Calculated properties

When Si-doped polar orthorhombic (Pca2_1) Hf₀.₅Zr₀.₅O₂ with Si on 6.25% of the cation sites and uncompensated vacancies on 1.56% of the O sites (all stresses relaxed to zero, one SQS model Hf₁₅Zr₁₅Si₂O₆₃, homogeneous (not domain-wall) switching with polar and spacer layers swapped) is calculated with DFT (r2SCAN) (remark: not checked against measurements), the activation barrier for ferroelectric switching is 30.4 meV per formula unit, the reaction energy of polarization switching, E_final − E_initial, without dopant rearrangement is 9.9 meV per formula unit and the ½ΔP on switching, c-axis component is 35.9 μC cm⁻².